r2SCAN predicts that S diffusion along the Σ5 (001) twist grain boundary in fcc Ir (remark: this method missed its lab check) has a relative stability of substitutional S (energy above the lowest-energy S state there) of 0.00 eV, an energy of the S–vacancy complex on Ir sites above the most stable S configuration there of 0.48 eV and a S interstitial(cy) energy relative to the S ground-state configuration there of 1.25 eV.